Crystal, Space group, Functional, EFG tensor eigenvalue V_zz for Ir [×10²¹ V/m²], (V_xx − V_yy)/V_zz at the Ir site, Absolute value of eQV_zz/h at the iridium nucleus [MHz], Highest nuclear quadrupole resonance frequency of iridium [MHz]
La2MgIr2Al, Ibam, DFT-r2SCAN, -18.2, 0.38, 360, 184